When tetragonal PbSbTe2 in P4/mmm, No. 123 is calculated with r2SCAN, the magnetic moment per atom is 0.0 μ_B/atom.
When orthorhombic CaMgPd in Pnma, No. 62 is calculated with r2SCAN, the solar-weighted absorptance of a planar surface is 30 %, the LSPR quality factor −ε′/ε″ (λ = 350 nm) is 0.63, the 350 nm reflectivity is 49 %, the visible light transmission (VLT) at 10 nm film thickness is 40 % and the 350 nm reflectivity contrast between light polarizations is 2 points.